PBEsol ΔSCF on r²SCAN+rVV10 geometries gives a C atom (bonded to 2 C and N, and to Ir of the surface) of intact adsorbed aniline on 0.25 ML O(fcc)/Ir(111)-(2×2) (coverage 0.98 per nm²) (remark: not checked against measurements; a bond of the surface opens) a core-level C 1s binding-energy shift (relative to C bonded to N and 2 C in gaseous aniline, after adding the adsorbate-free surface's work function) of 0.18 eV. HSE06 ΔSCF on r²SCAN+rVV10 geometries predicts that a C atom (in C9H17N2O3Zr; bonded to H, 2 C and Zr; one of 5 alike) of the adsorbed product of the step O-Zr(C5H5)(NMe2)2* + O3 → O-Zr(C5H5)(NMe2)(NMeCH2-OOOH)* (earlier: ZrCp(NMe2)3 binds at O-H and loses NMe2 as HNMe2) on hydroxylated α-cristobalite SiO$_2$(101) (single silanols, 4.9 OH/nm²) (coverage 0.61 per nm²) (remark: not checked against measurements; the product may have lower forms) has a core-level C 1s binding-energy shift (relative to C bonded to H, 2 C and Zr in gaseous ZrCp(NMe2)3) of 0.65 eV. r²SCAN ΔSCF on r²SCAN+rVV10 geometries predicts that a C atom (in C3H8N; bonded to 3 H and C) of the adsorbed product of the step Si-H* + Hf(NEtMe)4 → Si-NEtMe* + HfH(NEtMe)3 on Si(100)-(2×1), with one H on each dimer atom (coverage 0.85 per nm²) (remark: not checked against measurements; the product may have lower forms) has a carbon 1s core-electron binding energy shift (ΔCEBE) from the C site with 3 H and one C as bonded neighbours in an isolated TEMAH molecule of -0.62 eV, an initial-state part of the C 1s shift (relative to C bonded to 3 H and C in gaseous Hf(NEtMe)4) of 0.50 eV and a final-state (screening) part of the C 1s shift (relative to C bonded to 3 H and C in gaseous Hf(NEtMe)4) of -1.12 eV. HSE06 ΔSCF on r²SCAN+rVV10 geometries gives a C atom (in C4H10O3P; bonded to 3 H and C) of reacted BuPO3H2 (split into C4H10O3P (on Hf) and H (on O)) on hydroxylated m-HfO$_2$(-111) with terminal and bridging OH coverages of 2.3 and 2.3 nm⁻² (coverage 0.76 per nm²) (remark: not checked against measurements; other products may be lower) a core-level C 1s binding-energy shift (relative to C bonded to 3 H and C in gaseous BuPO3H2) of -0.24 eV. r²SCAN ΔSCF on r²SCAN+rVV10 geometries predicts that a C atom (in C7H9Ru; bonded to H, 2 C and Ru; one of 4 alike) of the adsorbed product of the step Ru(EtCp)2 → Ru(EtCp)* + EtCp* on Ru(0001) surface with a 1/4 ML p(2×2) oxygen adlayer in hcp hollow sites (coverage 0.99 per nm²) (remark: not checked against measurements; the product may have lower forms) has a C 1s BE shift from Ru(EtCp)2 vapor (reference atom: C bonded to H, 2 C and Ru, with heavy neighbors at 1.43, 1.43 and 2.18 Å), with the work function of the surface before adsorption added of 0.27 eV, an initial-state part of the C 1s shift (relative to C bonded to H, 2 C and Ru in gaseous Ru(EtCp)2, 1.43, 1.43 and 2.18 Å from its heavy neighbours, after adding the adsorbate-free surface's work function) of 2.28 eV and a final-state (screening) part of the C 1s shift (relative to C bonded to H, 2 C and Ru in gaseous Ru(EtCp)2, 1.43, 1.43 and 2.18 Å from its heavy neighbours, after adding the adsorbate-free surface's work function) of -2.01 eV. HSE06 ΔSCF on r²SCAN+rVV10 geometries gives a C atom (bonded to 3 H and C; 2.5 Å above the adsorbate-free surface's top heavy atom; one of 2 alike) of intact adsorbed AlEt3 on pristine α-Al$_2$O$_3$(0001) (coverage 0.73 per nm²) (remark: not checked against measurements; at best metastable, as a reacted form is lower) a C 1s core-level shift (CLS) referenced to the C atom with 3 H and one C as neighbors in an isolated triethylaluminum (TEA) molecule of -0.18 eV. RPBE ΔSCF on r²SCAN+rVV10 geometries predicts that a C atom (bonded to H and 2 C; C-C 1.39 to 1.46 Å) of intact adsorbed MgCp2 on Mo(110), with half a layer of O in threefold hollows (2×1) (coverage 0.89 per nm²) (remark: not checked against measurements; partly dissociated, with a bond stretched by over 18%) has a core-level C 1s binding-energy shift (relative to C bonded to H, 2 C and Mg in gaseous MgCp2, after adding the adsorbate-free surface's work function) of -1.07 eV. HSE06 ΔSCF on r²SCAN geometries gives the S$_{\mathrm{Si}}$ defect in 4H-carborundum (P6$_3$mc, hexagonal) (4H polytype, charge +2, on the Si site with 4 C at 1.88 to 1.89 Å, atom: C with 1 S at 1.80 Å and 3 Si at 1.95 to 1.96 Å, 1.8 Å from the defect) (remark: such values missed their lab check) a C 1s binding energy shift with respect to the corresponding site in the pristine bulk of 2.38 eV and a C 1s core-level shift with respect to the site-averaged pristine bulk value of 2.35 eV.